Calculated properties

CuZn2CoMg2 in #12 by GGA-PBEsol => lowest optical phonon at the zone centre (negative if imaginary) 99.35 cm⁻¹
Ga2CdSc3 in #123 by HSE => lowest optical phonon at the zone centre (negative if imaginary) 92.87 cm⁻¹
Rh5Nb in #65, -1.2% (001) biaxial strain by GGA-PBEsol => lowest optical phonon at the zone centre (negative if imaginary) 151.6 cm⁻¹
Mg2CuPd in #123 by HSE => lowest optical phonon at the zone centre (negative if imaginary) 61.29 cm⁻¹